compound & symmetry & observed & theory & mass density [g/cm3] & cohesive energy of the solid [eV/atom] \\
\hline
CaCl2 & R-3m & CaCl2 (Pnnm): cohesive energy = 4.23 eV per atom; CaCl2 (hydrophilite, Pnnm): density = 2.15 g/cm³ & r2SCAN+rVV10 & 2.25 & 4.39 \\